First-principles data

formula  system  functional  remark  result
OH-terminated SiO2(101) (α-cristobalite, single silanols, 4.9 OH nm⁻²)  etch step (*O)3SiF + HCl(g) + H2O(g) → (*O)2SiClF + *OH + H2O(g) (HCl breaking the Si-O back bond, with H2O as the proton's relay), simulation cell of 1.63 nm²  rev-vdW-DF2//r2SCAN+rVV10  r2SCAN+rVV10 missed its lab check on barriers  TS energy relative to isolated reactants 0.55 eV; reverse barrier from the adsorbed products 0.23 eV
a-Si3N4 slab terminated by NH2 (4.3 nm⁻²) and NH (4.3 nm⁻²)  reaction N-H* + HfCp(NMe2)3 → N-Hf(C5H5)(NMe2)2* + HNMe2 (HfCp(NMe2)3 = (cyclopentadienyl)tris(dimethylamido)hafnium) at a full inhibitor layer of benzenethiol (bound by PhSH + NH2* → C6H5S* + NH3; 3.4 per nm²), A = 1.16 nm² per cell  ωB97M-V//r2SCAN+rVV10  not checked against measurements; from a constrained structure, not a true saddle; its edge-sharing tetrahedra may be unusually reactive; one patch of a glass that a learned potential made; the slab has a lower form  E_TS relative to the separated reactants 6.12 eV; energy barrier with respect to the adsorbed state 7.01 eV; shift of the transition-state energy by the inhibitor, inhibited less uninhibited surface, each at its best site 6.66 eV
amorphous Al2O3 with 7.2 OH per nm²  reaction O-H* + Mo(NtBu)2(NMe2)2 → O-Mo(NtBu)(NHtBu)(NMe2)2* (Mo(NtBu)2(NMe2)2 = bis(tert-butylimido)bis(dimethylamido)molybdenum), 2.22 nm² cell  ωB97M-V//r2SCAN+rVV10  r2SCAN+rVV10 missed its lab check on barriers; a lower path may exist; a proton moves first, over the path's highest saddle; one patch of a glass that a learned potential made; the slab has a lower form  transition-state energy (relative to the separated reactants, after a proton's move) -1.72 eV; transition-state energy of a proton's move on adsorption (relative to the separated reactants) -1.56 eV
bare W(110)  reaction [I]* + Hf(NMe2)4 → NMe2* + [I]Hf(NMe2)3 (Hf(NMe2)4 = tetrakis(dimethylamido)hafnium) at a full inhibitor layer of iodoethane (bound by EtI → C2H4* + I* + ½ H2; 2.7 per nm²), 1.48 nm² cell  r2SCAN+rVV10  not checked against measurements; an unconfirmed saddle  E_TS relative to the separated reactants 0.81 eV; energy barrier with respect to the adsorbed state 1.63 eV